Calculated properties

We ran r²SCAN+U on WRaF6 (space group C2/m, monoclinic) and found that its saturation magnetic polarisation Js is 0.18 T.